{"compound": "cubic Al8CoFe4Ni3", "space_group": "Pm-3m", "method": "EAM (force field)", "bulk modulus B0 [GPa]": 101}
{"compound": "cubic ordered GaAs0.25P0.75", "space_group": "P-43m", "method": "PBE+D3", "bulk modulus B0 [GPa]": 78}
{"compound": "orthorhombic AlAs2B4Sb3", "space_group": "Imm2", "method": "PET-OMAD-S (machine-learned potential)", "bulk modulus B0 [GPa]": 97}
{"compound": "rhombohedral CuInSSe", "space_group": "R3m", "method": "PET-OMAD-S (machine-learned potential)", "bulk modulus B0 [GPa]": 58}